r²SCAN predicts that neutral antisite silver on the palladium sublattice ($\mathrm{Ag_{Pd}}$) in Pd$_2$AgZn (#225) (cell size N$_{atoms}$ = 32) has a DOS within ~0.4 eV of E$_F$ of 0.247 states/eV per atom.

PET-OMat-S (machine-learned potential) predicts that LaCr2P2 (I4/mmm) has a frequency of the lowest Γ-point optical mode (negative values denote imaginary frequencies) of 114.4 cm⁻¹.

Stillinger-Weber (force field) gives Cd4ZnS5 (Imm2) a frequency of the lowest Γ-point optical mode (negative values denote imaginary frequencies) of 74.95 cm⁻¹.

PBEsol predicts that Sc$_2$CuGe$_2$ (#12) has a formation energy per atom of -0.75 eV atom⁻¹.

r²SCAN gives the (001) surface of Nb3WMo2 (Imma) (6.8 Å film) a DOS within ~0.2 eV of E$_F$ of 1.017 states/eV per atom.

AM05 predicts that neutral oxygen in an interstitial position ($\mathrm{O_{i}}$) in Sc$_2$Se (#164) (cell size N$_{atoms}$ = 27) has a DOS within ~0.4 eV of E$_F$ of 0.998 states/eV per atom.

rVV10 gives a neutral Se vacancy (site 1 of 4) in Ta3ReSe8 (Imm2) (24-atom cell, from the pure elements) an E$_{form}$ of 2.97 eV.

Stillinger-Weber (force field) predicts that ZnCdHg$_3$S$_2$Te$_3$ (#6) has a volume of 28.7 Å^3/atom.

LAK predicts that IrO2 (P42/mnm) has a DOS within ~0.4 eV of E$_F$ of 0.497 states/eV per atom.

r²SCAN predicts that Sr$_2$Zn$_3$Ga$_4$Ge (#115) has a DOS within ~0.4 eV of E$_F$ of 0.307 states/eV per atom.

r²SCAN gives Ta$_3$TiNb$_{10}$Pd$_2$ (#47) a mean interatomic distance between titanium and its 8 nearest neighbouring atoms of 2.831 Å.

r²SCAN gives a (001) surface slab of HfTi$_2$Sb (thickness: approx. 8 Å, indexing: ordered cell, substitution: Zr for outermost Ti) (remark: doubtful) a magnetic moment per atom of 0.19 μB/atom.